First-principles data

AgFeS2 (silver iron disulfide) [P-4m2, No. 115] was studied in r2SCAN+rVV10, where its largest atomic moment equals 3.40 μB, its magnetisation equals 0.00 T and its lead of parallel spins over the best other order equals -440.9 meV per magnetic atom.

Within DFT (r2SCAN), W2Re3Be [P63/mmc] is found to have a volume of 14.4 Å³ per atom.

Within DFT (r2SCAN), BaC2 (barium dicarbide) [P4/mmm, No. 123] is found to have a density of 4.41 g/cm³ and a cohesive energy of 5.68 eV/atom. In the lab, BaC2 (I4/mmm) shows a density of 3.9 g/cm³ (X-ray density).

Within DFT (r2SCAN), ThCoAl2Si [I4mm] is found to have a bulk modulus of 118 GPa.

Within r2SCAN+U, double perovskite Ba2MgMoO6 is found to have a formation energy of -2.87 eV per atom.

Within DFT (r2SCAN), Cs2RbNpO5 [Cmcm, No. 63] is found to have a net magnetic moment of 0.00 μB per atom.

TiVB4 [P6/mmm, No. 191] was studied in DFT (r2SCAN), where its calculated band gap equals 0.00 eV.

LaHfCo6B4 [Pmmm, No. 47] was studied in PBEsol+DMFT at 600 K with a fixed double counting, paramagnetic, where its paramagnet's gap by DMFT equals 0.0 eV, its mass enhancement by DMFT equals 1.3, its electronic heat capacity coefficient γ by DMFT, per formula unit equals 18.9 mJ/(mol K²), its largest instantaneous local moment along one axis by DMFT equals 1.43 μB and its paramagnet's largest lasting local moment along one axis by DMFT equals 0.2 μB.

Mn4Co2Ge3 [Ima2] was studied in DFT (r2SCAN), where its net magnetic moment equals 1.09 μB per atom.

Within DFT (r2SCAN), TiNbS2 [Pmm2, No. 25] (treated as non-magnetic) is found to have a calculated band gap of 0.00 eV.

SmScSi [P4/nmm] was studied in DFT (PBE) (remark: 4f moments left out), where its net magnetic moment equals 0.32 μB per atom.

RbMnO2 [Pnma, No. 62] was studied in DFT (PBE), where its density equals 4.03 g/cm³ and its cohesive energy equals 4.30 eV/atom.

Within r2SCAN+rVV10, ThUSb2As2 [I4mm, No. 107] is found to have a largest atomic moment of 2.00 μB and a size of the spin polarisation at Fermi level of 30 %.

Within DFT (r2SCAN), SmCuO3 [Pnma, No. 62] (remark: 4f levels left out) is found to have a calculated least direct gap of 0.94 eV.

Within r2SCAN+rVV10, IrSiS [P2_1/c, No. 14] is found to have a formation energy of -0.65 eV per atom.

Within r2SCAN+rVV10, Na4Sr2SnAs4 [P63cm] is found to have a density of 3.70 g/cm³, an energy above competing phases of 3 meV/atom and a cohesive energy of 3.01 eV/atom.